DFT results

With PBE, we obtain for orthorhombic ordered Sn$_{0.75}$Ge$_{0.25}$O$_2$ (Cmmm, no. 65) an energy difference ΔE with respect to the Immm ordered configuration of -4.169 meV per atom.